Computed values

WPd3 in P63/mmc, on the lattice of WRh3 by r2SCAN meta-GGA (remark: without LO-TO splitting) -> highest phonon wavenumber at q = 0 (without LO–TO splitting) 250 1/cm
orthorhombic Al2NbTi in Pmn21, No. 31 by rSCAN -> N(E) within ~0.4 eV of E_F 0.608 states/eV per atom